ordered In0.625Al0.375P0.625As0.375 [P3m1] | LDA (remark: doubtful: it includes the strain energy of another functional's geometry) | ΔEf: -0.30 eV per atom